Sc4SbTe3 (Cmmm), neutral Sc interstitial, 32-atom cell, from the pure elements by DFT (LDA) (remark: doubtful: it includes the strain energy of another functional's geometry) => energy of formation 2.02 eV